Computed values

Compound	Space group	System	Functional	Remark	Result
Pr2B4O8ICl	#1	-	HSE06	4f levels left out	computed minimum direct energy gap 3.93 eV
Zr4PtSi4	#12	(001)-oriented surface	r²SCAN	-	workfunction 4.7 eV
Pb5Se4Cl2	#12	-	r2SCAN+rVV10	-	shear elastic modulus 14 GPa; Young's modulus of elasticity 35 GPa
SrCa5Mn2As2F10	#166	-	r2SCAN+U	-	ΔEf -3.3 eV atom⁻¹